Simulation summary

1. ZnCd<sub>4</sub>S<sub>2</sub>Se<sub>3</sub> [R3m], +2% (0001) biaxial strain: hybrid DFT (HSE06) relative change in the (0001) interplanar spacing -1.531 %
2. RbTl<sub>2</sub>InBr<sub>4</sub> [P2/m]: DFT (r2SCAN) volume per atom 38 Å³ per atom